With HSE06 with spin-orbit coupling where it matters, averaged at 300 K, over all directions, we obtain for wurtzite gallium(III) nitride in P6₃mc, no. 186 an average hole effective mass (HSE06) of 1.45 m0. In the lab, it shows a hole mass of 0.6 m_e (hexagonal, 298 K).

Calculations on YMoO3 in Pnma with Boltzmann equation in r²SCAN+U yield a wave-like tunneling fraction of the lattice thermal conductivity at 300 K from the Boltzmann transport equation with r2SCAN+U of 29.00 % and a mode-averaged phonon linewidth normalized by frequency at 300 K in r2SCAN with a Hubbard U correction of 6.5 %.

With DFT (r2SCAN), we obtain for the (121) CsSbTeO₆ surface in Imma, no. 74 (remark: may be polar) a γ_surf of 1.3 J m-2.

With r²SCAN+rVV10, we obtain for CrAsSe₃ in C2/m, no. 12 a compression modulus of 32 GPa.

With hybrid DFT (HSE06), we obtain for Sr₂BiScO₆ in P2₁/c, no. 14 a largest principal value of the lattice thermal conductivity tensor at 300 K (HSE06, phonon BTE) of 3.90 W/mK.

Calculations on the (001) surface of Ni7PtSi8 in P-1 (no spin) with DFT (r2SCAN) yield a γ_surf of 1.9 J m-2.

With HSE06, of the electrons alone, at long wavelengths, we obtain for TiSn7O16 in Immm a refractive index anisotropy (Δn) of 0.122 and an optical refractive index of 2.025.

Calculations on RbInW₂O₈ in P-3m1, no. 164 with DFT (r2SCAN) yield a compression modulus of 32 GPa.

With r²SCAN+U, we obtain for beta-chromium(III) arsenate a formation energy per atom of -1.8 eV/atom. When CrAsO4 (phase not stated) is measured, the formation enthalpy is -1.8347 eV/atom (298.15 K).

Calculations on the (010) TlTeS surface in P1, no. 1 with r²SCAN+rVV10 yield a γ_surf of 0.3 J m-2.

Calculations on NaGdTiO₄ in Pbcm, no. 57 with r²SCAN+U yield a compression modulus of 117 GPa.

With DFT (r2SCAN), we obtain for V2CuC in P63/mmc a r2SCAN resistivity of a square wire of width 8 nm at 300 K, including any spin-orbit correction of 36.6 micro-ohm cm, an electron Drude lifetime τ_D at T = 300 K from r2SCAN, with spin–orbit correction if any of 7.4 fs, a phonon-limited resistivity at 77 K from the Ziman formula (r2SCAN, including any spin-orbit correction) of 5.25 micro-ohm cm, a Drude plasma frequency calculated with r2SCAN of 4.13 eV, a r2SCAN phonon-limited temperature coefficient of resistivity α at 300 K with any correction for spin-orbit coupling of 0.391 % per K and a maximum-to-minimum directional resistivity ratio from r2SCAN with any spin-orbit coupling correction of 1.66.

With Boltzmann equation in r²SCAN, with Cu's mass set to 39.3, we obtain for Sr₂CuO₂Cl in R-3m, no. 166 (temperature: 300, mass of: Cu, mass: 39.3) a wave-like tunneling fraction of the lattice thermal conductivity at 300 K from the Boltzmann transport equation in r2SCAN with the mass of one element altered of 2.00 %, a four-phonon contribution to the total scattering rate of heat-carrying phonons at 300 K with one element's mass modified (BTE, r2SCAN) of 14.0 %, a phonon MFP at 50% κ_L accumulation at 300 K from the r2SCAN BTE with the atomic mass of one element modified of 19.2 nm, a lattice thermal conductivity along the a axis at 300 K from the Boltzmann transport equation in r2SCAN with the atomic mass of one element changed of 5.63 W/mK, a phonon thermal conductivity along the b axis at T = 300 K from r²SCAN Boltzmann transport calculations with the mass of one atomic species modified of 5.63 W/mK and a κ_ph ∥ c (300 K, phonon BTE, DFT-r2SCAN, modified mass for one element) of 4.32 W/mK.

With DFT (r2SCAN), we obtain for InAsO4 in P21/c a magnetization M of 0.0 μ_B/atom.

With HSE06+D3, we obtain for Hg₂CdTe₂S in Cmc2₁, no. 36 an atomic volume of 30 Å³ per atom.

Calculations on lanthanum tritelluride in Cmcm, no. 63 with DFT (r2SCAN) yield a bandwidth of hyperbolic dispersion of 1.93 eV, a chroma in the L*a*b* color space of 26, a lightness in CIE L*a*b* colour space of 73, a CIELAB a* of 14, a b* value of 22 and a minimum plasma energy over polarizations of 0.65 eV.

With Meep, on r²SCAN, we obtain for CsCl-type MgRh a wire-grid polarizer extinction ratio at 193 nm of 6.9 dB and a WGP transmittance at 193 nm of 20 %.

Calculations on Be2GeSiN4 in Pc with r²SCAN+rVV10 yield an atomic volume of 9 Å³ per atom.

With r²SCAN+rVV10, from the optical spectrum, we obtain for parkerite-type Ni₃Bi₂Se₂ an intraband plasma frequency of 3.66 eV.

With r²SCAN+rVV10, we obtain for indium(II) oxide in I4/mmm, no. 139 an atomic volume of 18 Å³ per atom.

Calculations on NaLuCl4 in Pbcn with DFT (r2SCAN) yield a κ_L along a at 300 K (BTE, r2SCAN) of 0.54 W/mK, a b-axis lattice thermal conductivity at 300 K from the Boltzmann transport equation with r2SCAN of 0.50 W/mK, a lattice contribution to the c-axis thermal conductivity at 300 K from Boltzmann transport theory at the r2SCAN level of 0.83 W/mK, a phonon mean free path at 50% cumulative lattice thermal conductivity at 300 K (BTE, r2SCAN) of 12.8 nm, a lattice contribution to the thermal conductivity at 300 K (directional average, single isotope per element, r2SCAN + BTE) of 0.63 W/mK and a four-phonon scattering rate of heat-carrying phonons normalized to their total rate at 300 K (Boltzmann equation, r2SCAN functional) of 15.4 %.

Calculations on AcTaO₄ in Cmc2₁, no. 36 with hybrid DFT (HSE06) yield an atomic volume of 14 Å³ per atom.

Calculations on GdAuTe₂ in P-42₁m, no. 113 with hybrid DFT (HSE06) yield a calculated E_g (direct) of 0.87 eV and a calculated band gap with SOC of 0.70 eV.

Calculations on MgZn4Se5 in I-4 (temperature: 600, bands: hse06, carriers: electrons, doping: 19) with strained cells' levels (r²SCAN, without spin-orbit coupling) yield a conduction-band deformation potential of 5.8 eV.